Calculated properties

formula, space group, case, method, result
Hf2ZrNbO8, "Pmm2, orthorhombic", "(001) biaxial strain, ε = +0.8%", PBEsol, longest Nb bond length in the first coordination shell 2.044 Å; relative change in the (001) interplanar spacing -0.371 %
Ta3NbC4, Cmmm, +3% biaxial strain in the (001) plane, PBEsol, longest Nb bond length in the first coordination shell 2.297 Å; relative change in the (001) interplanar spacing -1.843 %
Nb6AsP5, Imm2, -, PBEsol, longest Nb bond length in the first coordination shell 2.580 Å
Ta3Nb3Sn2, "Pmm2, orthorhombic", "ε_[100] = +1%, uniaxial", PBEsol, longest Nb bond length in the first coordination shell 3.265 Å; avg. transverse strain εT -0.304 %
Ta3Zr2NbN3, "Cm, monoclinic", "(001) biaxial strain, ε = +0.5%", r²SCAN, longest Nb bond length in the first coordination shell 2.215 Å; relative change in the (001) interplanar spacing -0.384 %
Li2Nb4O11, "C2/m, monoclinic", under an applied pressure of 12 GPa, PBE+D3(BJ), longest Nb bond length in the first coordination shell 2.051 Å; volume change -14.46 %
NbTi3O8, C2/m, +1.5% biaxial strain in the (001) plane, PBE, longest Nb bond length in the first coordination shell 2.024 Å; relative change in the (001) interplanar spacing -1.813 %
Ta3Nb5N8, "Imm2, orthorhombic", "ε_[001] = -1.2%, uniaxial", PBE, longest Nb bond length in the first coordination shell 2.228 Å; avg. transverse strain εT 0.290 %